Calculations on a neutral Al vacancy (site 2 of 3) in Al3GaO6 (space group Cm) (30-atom cell, from the pure elements) with GGA-PBE (remark: doubtful: it includes the strain energy of another functional's geometry) yield a defect formation energy of 11.80 eV.
Calculations on a neutral native Te interstitial in rock salt PbTe (space group Fm-3m) (32-atom cell, Te-rich) with GGA-PBEsol yield a defect formation energy of 2.52 eV.
Calculations on a neutral Ga-on-In antisite defect (site 2 of 4) in a sheet of Ga2In4Se5S (36-atom cell, from the pure elements) with GGA-PBE (remark: doubtful: it includes the strain energy of another functional's geometry) yield a defect formation energy of -0.20 eV.
With vdW-DF-cx, we obtain for the neutral S vacancy (site 1 of 5) in monoclinic ordered Cd0.2Zn0.8S (space group Cm) (30-atom cell, from the pure elements) (remark: doubtful: it includes the strain energy of another functional's geometry) a defect formation energy of 2.29 eV.
Calculations on a neutral S vacancy in Zn2SSe (space group P-4m2) (under -1% of biaxial strain in the (001) plane, 32-atom cell, from the pure elements) with MACE-MPA-0 (machine-learned potential) yield a defect formation energy of 3.60 eV.
Calculations on the neutral Al vacancy in α-AlF3 (space group R-3c) (32-atom cell, F-rich) with GGA-PBEsol yield a defect formation energy of 3.85 eV.
With GGA-PBEsol, we obtain for a neutral N vacancy in InN (space group F-43m) (32-atom cell, N-rich) a defect formation energy of 1.41 eV.
Calculations on a neutral S vacancy (site 2 of 2) in Zn3S2Se (space group P21) (24-atom cell, from the pure elements) with PET-OMAD-S (machine-learned potential) yield a defect formation energy of 3.63 eV.